Calculated properties

Formula, Symmetry, System, Theory, Remark, Result
NiSb2Sn, R3m, "(11-20) surface, film thickness 4.2 Å", DFT-PBEsol, -, average nearest-neighbor distance 2.505 Å; slab thickness d between the centres of the outermost atoms 2.452 Å; min. internuclear distance 2.417 Å
AlCu2Mo, P4/mmm, "(110) surface, film thickness 3.9 Å", DFT-PBE, -, average nearest-neighbor distance 2.478 Å; slab thickness d between the centres of the outermost atoms 2.541 Å; min. internuclear distance 2.474 Å
beta-Sn3N4, P63/m, "(0001) surface, 3.4 Å film", DFT-PBEsol, -, average nearest-neighbor distance 2.016 Å; slab thickness d between the centres of the outermost atoms 3.026 Å; min. internuclear distance 2.002 Å
CdI2-type GeI2, P-3m1, "sheet, 2 layers", rev-vdW-DF2, -, average nearest-neighbor distance 3.017 Å; vertical height h between the lowest and highest atoms 10.40 Å; average interlayer spacing 6.874 Å
1T-S2Sn, -, "sheet, N = 2 layers", PBE+D3(BJ), -, average nearest-neighbor distance 2.580 Å; vertical height h between the lowest and highest atoms 8.794 Å; average interlayer spacing 5.831 Å
HgIn2, -, "(100) film, t ≈ 9 Å, outermost Hg atoms replaced with Ag", DFT-PBEsol, -, average nearest-neighbor distance 2.965 Å; vertical height h between the lowest and highest atoms 6.862 Å; minimum distance d_min from a substitution site to any atom in the rest of the slab 2.789 Å
CsRbPtCl6, F-43m, "(110) surface, 7.4 Å film", DFT-PBE, -, average nearest-neighbor distance 2.597 Å; slab thickness d between the centres of the outermost atoms 6.680 Å; min. internuclear distance 2.339 Å
ordered Ge0.5Si0.5O2, I41md, "(110) surface, film thickness 4.3 Å", DFT-PBEsol, -, average nearest-neighbor distance 1.743 Å; slab thickness d between the centres of the outermost atoms 4.015 Å; min. internuclear distance 1.705 Å
ZnTe, P63mc, "(10-10) surface, 7.4 Å film", DFT-PBEsol, -, average nearest-neighbor distance 2.548 Å; slab thickness d between the centres of the outermost atoms 6.709 Å; min. internuclear distance 2.489 Å
tetragonal SrTiO3, I4/mcm, "(100) surface, 5.4 Å film", DFT (LDA), -, average nearest-neighbor distance 1.938 Å; slab thickness d between the centres of the outermost atoms 4.588 Å; min. internuclear distance 1.755 Å
cubic FeSbV, -, "(110) surface, film thickness 10.2 Å", DFT-PBE, doubtful, average nearest-neighbor distance 2.392 Å; slab thickness d between the centres of the outermost atoms 8.680 Å; min. internuclear distance 2.225 Å
GaAl3N4, Cm, "(010) surface, 4.7 Å film", DFT-PBEsol, -, average nearest-neighbor distance 1.834 Å; slab thickness d between the centres of the outermost atoms 3.215 Å; min. internuclear distance 1.796 Å